First-principles data

Compound	Space group	System	Functional	Volume per atom [Å³ per atom]
monoclinic RbI<sub>2</sub>	C2/m	-	DFT (PBEsol)	47.7
Sc3AlO	P63/mmc	-	DFT (PBEsol)	16.7
orthorhombic Sn<sub>3</sub>Ge<sub>5</sub>	Amm2	-	PET-OMat-S (machine-learned potential)	28.6
orthorhombic RbCa<sub>2</sub>Cl<sub>5</sub>	Immm	at p = 4.5 GPa	DFT (LDA)	22.5